At the PBE0-D3(BJ)/SMD//B3LYP-D4 level, the aqueous cleavage of the Ge-Ge bond of GeH2(GeH3)-GeH3 (a cluster model of germanium) by HO2⁻ (keeping its O-O bond) (3 further explicit waters, etchant at 1 mol/L, direct path with no adduct) (remark: this method missed its lab check) shows a Gibbs energy change ΔG for forming the prereaction complex from the separated reactants at 25 °C of 19.4 kJ mol⁻¹, a Gibbs free energy of the intermediate (bond cleaved, new group on the central atom) relative to the separated reactants at 25 °C of 94.6 kJ mol⁻¹, a Gibbs free energy of the second transition state (H transfer) relative to the separated reactants at 25 °C of 106.1 kJ mol⁻¹ and a free energy of the product complex with respect to the isolated reactants at 25 °C of 49.5 kJ mol⁻¹.
At the r²SCAN on HSE06 geometries level, B on Mg's site in MgO (Fm-3m) (charge 0, spin 1/2, about C3v symmetry, nucleus: O with 6 Mg at 2.09 to 2.12 Å, 2.99 Å from the atom with the most spin) (remark: in a test radical the isotropic part was over 25% off the all-electron value) shows an isotropic hyperfine interaction with the oxygen-17 nucleus of -8.77 MHz and an anisotropic part b of the ¹⁷O hyperfine interaction (A∥ = a$_{iso}$ + 2b) of -0.34 MHz.
According to HISS, near-interface H interstitial in the o-Hf$_{0.5}$Zr$_{0.5}$O$_2$(100)/a-SiO$_2$ stack (0.9 Å into the amorphous SiO2 from interface 1, bonded to 1 O at charge +1, bonded to 1 Si at charge -1, Fermi level at the VBM of orthorhombic Hf0.5Zr0.5O2, against H2 molecules) (remark: one site in one model; the H stays a proton, with its electrons on the stack's own atoms; not checked against measurements) has an E^f (q = 0) of 1.78 eV.
According to HSE06, an O vacancy near the interface of HfO$_2$ on SiO$_2$ on Si(110) (2.9 Å into the amorphous HfO2 from interface 2, the first interface of SiO2 with HfO2, at a site bonded to 4 Hf) (remark: one site in one model; one charge is only metastable; the glass itself may hold the carrier; the defect moves or rebonds away from this site; a nearby site is lower; a lower state of another sort isn't counted; a lower structure may be missing; this method missed its lab check; includes rebonding) has a mass-weighted distortion ΔQ (+2/0) of 18.8 amu^½ Å.
According to HSE06, substitutional Cu on the C site in 4H-CSi (on the 2a site with 4 Si neighbours at a mean 1.89 Å) (remark: a further charge may be stable; a charge may not be stable; this method missed its lab check) has a lowest stable charge state of -2 e.
At the r²SCAN+rVV10 level, an unsupported (-111) nanosheet comprising 6 cationic layers of m-ZrO$_2$ (P21/c) (bare, doped with 1 La for Zr and 1 interstitial H per 44 Å² cell, dopants in the second cation layer) (remark: not checked against measurements; the k-mesh can miss a band edge) shows an ionization potential (IP) at the face nearest the dopants of 7.07 eV, an energy from the valence band maximum to the vacuum level at the far face of 6.46 eV, an electron affinity of the surface near the dopants of 3.55 eV, a depth of the conduction band minimum below the vacuum level of the far face of 2.94 eV and a calculated band gap E$_g$ (counting any surface states) of 3.52 eV.
At the harmonic transition-state theory on rev-vdW-DF2 level, the reaction CH2CCC* → CH2C* + C2* on Ni/Si-terminated NiSi(111) precovered with 13.0 Si per nm² (1.16 nm² cell) (remark: this method missed its lab check on clean surfaces' barriers; the surface itself rearranges) shows a log10(k$_f$/s⁻¹) at 200 °C of -1.6, a log10(k$_f$/s⁻¹) at 300 °C of 1.1, a log10(k$_f$/s⁻¹) at 400 °C of 3.1 and a 300 °C reverse rate constant per site at unit coverages, log10(k/s⁻¹) of 3.6.
At the rev-vdW-DF2//r²SCAN+rVV10 level, the reaction Zn-O-H* + HfCl4 → Zn-O-HfCl3* + HCl (next cycle's ligand exchange; following O-H* + ZnMe2 → O-ZnMe* + CH4 and then O-ZnMe* + H2O → O-Zn(OH)* + CH4; the grafted Zn is bonded to one O and one OH of the surface) on low-cristobalite SiO$_2$(101) with 4.9 single silanol groups per square nanometre (1.63 nm² cell) (remark: r2SCAN+rVV10 missed its lab check on barriers) shows an E$_a$ from the adsorbed state of 1.24 eV, an E$_{TS}$ − E(separated reactants) of -0.44 eV, a reverse barrier height with respect to the products in their adsorbed state of 0.08 eV and an E$_a$,overall incl. desorption (largest energy increase from any state to a later one) of 1.46 eV.
At the HSE06 on r²SCAN+rVV10 geometries level, gadolinium–scandium co-doped tetragonal ZrO$_2$ (P42/nmc), on 3.12% and 3.12% of cation sites respectively, with 1.56% of O sites vacant as compensation (stress-free, one quasi-random Zr30GdScO63 cell) (remark: not checked against measurements; 4f levels left out) shows a highest occupied electronic level measured from that of the polar Pca2_1 structure, with energies lined up at the anions of -0.11 eV and a conduction-band offset relative to the polar Pca21 phase (anion-aligned) of 0.55 eV.
At the r²SCAN+rVV10 level, the reaction AlCl3 → AlCl2* + Cl* (dissociative adsorption) on clean amorphous InGaZnO$_4$ surface (1.16 nm² cell) (remark: one patch of a glass that a learned potential made) shows an E$_{HOMO}$ (slab, vs. vacuum, before reaction) of -7.25 eV, an energy of the slab's lowest unoccupied state relative to the vacuum level before reaction of -5.33 eV and a surface-normal dipole of the simulation cell at the TS minus that of the surface before reaction (positive outwards) of -0.36 e Å.
According to scalar-relativistic ωB97M-V, the potassium–hafnium neutral-atom pair in isolation (lowest electronic state found, head-on collision, by centre-of-mass energy) (remark: not checked against measurements) has a minimum interatomic separation R$_{min}$ in a collision at 300 eV of 0.837 Å, a minimum interatomic separation R$_{min}$ in a collision at 1000 eV of 0.599 Å and a minimum interatomic separation R$_{min}$ in a collision at 3000 eV of 0.4263 Å.
According to harmonic transition-state theory on optB88-vdW//rev-vdW-DF2, the reaction CCHCH2CHCCH2CH2CHO* → CCHCH2CHCCH2CH2CO* + H* on Ir(111) (remark: the same calculation in rev-vdW-DF2 missed its lab check on barriers) has a log10(k$_f$/s⁻¹) at 200 °C of 12.0, a log10(k$_f$/s⁻¹) at 300 °C of 12.2, a log10(k$_f$/s⁻¹) at 400 °C of 12.4 and a 300 °C reverse rate constant per site at unit coverages, log10(k/s⁻¹) of 3.9.